## atomic C on O-precovered Ir(111) (5.8 O/nm²), 1.03 nm² cell
rev-vdW-DF2 results
net charge of the adsorbed species by Bader analysis: -0.44 e
ΔΦ (after minus before adsorption): 0.05 eV
maximum harmonic vibrational wavenumber of the adsorbate: 608 cm^-1

## N substituting for O near the interface of Al<sub>2</sub>O<sub>3</sub> on Al<sub>0.25</sub>Ga<sub>0.75</sub>N(0001), 1.7 Å into the amorphous Al2O3 from interface 2, the N face, (000-1), of Al0.25Ga0.75N against Al2O3, at a site bonded to 3 Al
TASK results
remark: one site in one model; one charge is only metastable; the glass itself may hold the carrier; the same calculation in HSE06 missed its lab check
+1/0 CTL relative to the Al<sub>0.25</sub>Ga<sub>0.75</sub>N VBM: -0.40 eV

## quartz (silicon dioxide) [P3<sub>2</sub>21], substitutional Ga impurity at the Si site neighboring a substitutional Ge impurity at the Si site, charge +1, spin 1, about C1 symmetry, nucleus: O with 2 Si at 1.59 to 1.64 Å, 4.09 Å from the atom with the most spin
r²SCAN on HSE06 geometries results
nuclear quadrupole coupling constant of ¹⁷O: -4.06 MHz
site spin magnetisation (Voronoi-cell integration): 0.110 electrons

## hexagonal La2O3 [P-3m1], Mn on La's site, charge +1, spin 3/2, about Cs symmetry
HSE06 results
remark: this charge is never the stable one
combined contribution of all lanthanum atoms to the net spin magnetisation: 0.03 electrons
combined contribution of all manganese atoms to the net spin magnetisation: 2.81 electrons
combined contribution of all oxygen atoms to the net spin magnetisation: 0.16 electrons

## diamond cubic Si [Fd-3m], Ga on Si's site next to Se on Si's site, charge 0, spin 1/2, about C3v symmetry, nucleus: Si with 4 Si at 2.36 Å, 4.49 Å from the atom with the most spin, mean of 3 alike
DD-PBE0 on HSE06 geometries results
remark: probably depends on the cell's size
site spin magnetisation (Voronoi-cell integration): 0.001 electrons

## aqueous reaction of H<sub>3</sub>PO<sub>4</sub> plus H<sub>3</sub>O⁺ with B(OH)F-OSi(OH)<sub>3</sub> (a cluster representing borosilicate glass) that breaks the B-O bond, 3 further explicit waters, etchant at 1 mol/L, its parts already together, associative path
ωB97M-V/SMD//B3LYP-D4 results
remark: this method missed its lab check
reactant-complex free energy at 25 °C, referenced to the free reactants: 24.1 kJ mol⁻¹
Gibbs free energy of the first transition state (B-O bond formation) relative to the separated reactants at 25 °C: 39.4 kJ mol⁻¹
Gibbs energy of the addition intermediate at 25 °C measured from the isolated reactants: 22.1 kJ mol⁻¹
Gibbs free energy ΔG at 25 °C of the second transition state, in which the B–O bond breaks and H is transferred, referenced to infinitely separated reactants: 53.0 kJ mol⁻¹
free energy of the product complex with respect to the isolated reactants at 25 °C: 34.3 kJ mol⁻¹

## amorphous mixed oxide of indium, gallium and zinc in the atomic proportions 2:1:3, Ga atom (bonded to 5 O; to 4 O without the defect; 3.79 Å from the defect) at interstitial H (charge +1; as a hydroxyl; nearest metals Zn at 2.4 Å, Zn at 2.5 Å, In at 2.5 Å, Ga at 2.7 Å and In at 2.7 Å)
LAK on r²SCAN geometries results
remark: such values missed their lab check; a learned potential made the glass; includes a lasting rearrangement of the glass
⁷¹Ga QCC (C_Q): 14.6 MHz

## wurtzite AlN [P63mc], Os on Al's site, charge +2, spin 1/2, about Cs symmetry, nucleus: Al with 4 N at 1.85 to 1.98 Å, 2.99 Å from the atom with the most spin, mean of 2 alike
r²SCAN on HSE06 geometries results
e²qQ/h of ²⁷Al: 11.3 MHz
site spin magnetisation (Voronoi-cell integration): 0.011 electrons

## TaCl5 adsorbed on fluorinated β-Ga2O3(010), with 2.9 terminal F and 8.7 bridging F per nm², coverage 0.73 per nm², intact
RPBE-D3//r²SCAN+rVV10 results
remark: not checked against measurements; the surface is metastable, as it has a lower form
adsorption energy E<sub>ads</sub> (negative = exothermic): -1.38 eV

## amorphous mixed oxide of indium, gallium and zinc in the atomic proportions 2:3:1, In atom (bonded to 5 O; 2.94 Å from the defect) at an O vacancy with one H 6.0 Å away (charge -1; as H on metal; the missing O was bonded to 1 In and 2 Ga; the metals nearest to the vacant site are In at 2.0 Å, Zn at 2.3 Å, Ga at 2.5 Å, Ga at 3.0 Å and In at 3.1 Å)
HSE06 on r²SCAN geometries results
remark: such values missed their lab check, which had only other elements; a learned potential made the glass; it may ionize in a larger cell; metals trap two of the electrons, and in HSE06 such forms are almost never as stable as charge +1
¹¹⁵In nuclear quadrupole coupling constant (C_Q): 306 MHz

## HfO<sub>2</sub> over a SiO<sub>2</sub> interfacial layer on Si(110), Si dangling bond (backed by three Si, a centre of the Pb family) with added H near the interface, 0.9 Å into the Si from interface 1, the upper (110) face of Si against SiO2
HISS results
remark: one site in one model; a lower structure may be missing; the same calculation in HSE06 missed its lab check
passivation reaction energy referenced to molecular H<sub>2</sub> (E<sub>F</sub> at Si mid-gap, negative = exothermic): -0.81 eV

## SiHCl3 adsorbed on Si-terminated NbSi2(10-12) precovered with 13.7 Si per nm², 1.53 nm² cell
rev-vdW-DF2 results
remark: this method missed its lab check on clean surfaces; the layer has a lower arrangement that the search missed
E<sub>ads</sub> (negative if bound): -0.49 eV

## interstitial H near the interface of pseudomorphic Al0.25Ga0.75As on GaAs(001), 7.0 Å into the GaAs from interface 2, bonded to 1 As + 1 Ga at charge +1, bonded to 1 Ga at charge -1, Fermi level at the VBM of GaAs, against H2 molecules
HISS results
remark: one site in one model; its depth differs with its charge; not checked against measurements
formation energy, charge state -1: 2.70 eV

## HCOOH on clean Al(111), coverage 0.91 per nm², intact
r²SCAN+rVV10 results
remark: some Bader basins are ill defined
net charge of the adsorbed species by Bader partitioning: -1.69 e

## W-for-Al substitution at the Σ3 (112)[1-10] STGB of L1_2 Al<sub>3</sub>Sc, substituting on the most compressed Al site, one solute atom per 1.64 nm²
r2SCAN results
remark: not checked against measurements
ΔE<sub>seg</sub> from a substitutional site in bulk Al<sub>3</sub>Sc (negative = attractive): -0.07 eV

## hydroxylated monoclinic HfO2(-111), with 2.3 terminal OH and 2.3 bridging OH per nm², N atom (bonded to 2 C and Si, and to Hf of the surface) of intact adsorbed SiH3(NMe2), coverage 0.76 per nm²
r²SCAN+rVV10 results
shortest N–C bond length: 1.47 Å
max. N-C bond distance: 1.48 Å
d_N-Si: 1.86 Å
length of the N-Hf bond to the substrate: 2.50 Å
vertical distance above the highest heavy atom of the adsorbate-free surface: 0.6 Å

## MeCp adsorbed on Rh(100)
RPBE//rev-vdW-DF2 results
remark: the same calculation in rev-vdW-DF2 missed its lab check
ΔE<sub>form</sub> (ref. CH<sub>4</sub>(g) and H<sub>2</sub>(g)): 5.91 eV

## molybdenum [Im-3m], pair of substitutional chlorine atoms on the Mo sublattice, 108-site supercell, 4.46 Å apart, on lattice sites 4.46 Å apart, sharing no host neighbours
PBEsol on rescaled r²SCAN geometries results
remark: the same calculation in r2SCAN missed its lab check on indium's pairs in Cu and Ag; may not be converged with the k-mesh
binding energy (positive for attraction): 0.028 eV

## boron nitride [F-43m], N on the B site, charge +1, spin 1/2, about C3v symmetry, nucleus: B with 4 N at 1.51 to 1.57 Å, 1.51 Å from the atom with the most spin, mean of 3 alike
HSE06 results
remark: in a test radical the isotropic part was over 25% off the all-electron value
smallest-magnitude principal value of the ¹¹B hyperfine tensor: -11.7 MHz
intermediate-magnitude principal value of the ¹¹B hyperfine tensor: -18.6 MHz
boron-11 HFC principal value (largest in magnitude): -20.1 MHz
core-polarization contribution to the ¹¹B isotropic hyperfine coupling constant: 1.64 MHz

## single Ni interstitial in amorphous SiOₓ, x = 1.75, charge 0, mean over cells
r²SCAN+rVV10 on r²SCAN geometries results
remark: not checked against measurements; the glass is a bond-switching model
energy barrier to migrate 10 Å from the most stable site: 2.44 eV

## amorphous In-Ga oxide (In:Ga = 1:5), O atom (of a hydroxyl; neighbours Ga at 1.92 Å (which has 4 O), In at 2.24 Å (5 O); H at 0.996 Å; 1.0 Å from the defect) at interstitial H (charge -1; as a hydroxyl; nearest metals Ga at 2.6 Å, In at 2.7 Å, Ga at 2.8 Å, Ga at 2.9 Å and Ga at 3.2 Å)
HSE06 on r²SCAN geometries results
remark: such values missed their lab check; a learned potential made the glass; metals trap two of the electrons, and in HSE06 such forms are almost never as stable as charge +1; includes a lasting rearrangement of the glass
C_Q(¹⁷O): 6.95 MHz
quadrupole asymmetry parameter η: 0.30

## m-zirconium dioxide, substitutional Ru impurity at the Zr site, charge 0, spin 1, about C1 symmetry, nucleus: O with 1 Ru at 2.02 Å and 2 Zr at 2.12 to 2.18 Å, 2.02 Å from the atom with the most spin
DD-PBE0 on HSE06 geometries results
¹⁷O hyperfine coupling (A<sub>xx</sub> + A<sub>yy</sub> + A<sub>zz</sub>)/3: -1.29 MHz
¹⁷O dipolar hyperfine coupling T (A∥ = a<sub>iso</sub> + 2T): -5.61 MHz
nuclear quadrupole coupling constant of ¹⁷O: -4.90 MHz
site spin magnetisation (Voronoi-cell integration): 0.056 electrons

## gaseous Al(O2CH)2, name: bis(formato)aluminium
G0W0@ωB97X-D3(BJ)//ωB97X-D3(BJ) results
remark: not checked against measurements
IE of occupied level 1, numbered from the top with degenerate levels merged: 7.9 eV
IE of occupied level 2, numbered from the top with degenerate levels merged: 12.4 eV
IE of occupied level 3, numbered from the top with degenerate levels merged: 12.6 eV
IE of occupied level 4, numbered from the top with degenerate levels merged: 13.1 eV
IE of occupied level 5, numbered from the top with degenerate levels merged: 14.6 eV
IE of occupied level 6, numbered from the top with degenerate levels merged: 14.9 eV

## amorphous Si<sub>30</sub>B<sub>8</sub>O<sub>72</sub> (borosilicate glass, 4 B : 15 Si), one H2O molecule, at one cell's bottleneck, in a ring of 8 Si, 2 B and 10 O atoms, centred 2.24 Å from the nearest atom of the undisturbed glass, closest contact H to O 2.07 Å
r²SCAN+rVV10 results
remark: not checked against measurements; the glass is a bond-switching model
permeation barrier (highest point on the lowest-barrier path through the glass, relative to the free gas): -0.18 eV
diffusion barrier (highest point on the lowest-barrier path through the glass, relative to the lowest-energy site): 0.40 eV
zero-point vibrational energy correction to the permeation barrier height: 0.08 eV